Computed values

With HSE06, we obtain for ordered Sb2Se0.5S1.5Te (Pm) (remark: doubtful: it includes the strain energy of another functional's geometry) an energy of mixing from Sb2Se2Te and Sb2S2Te in the R-3m structure of -4.449 meV/atom.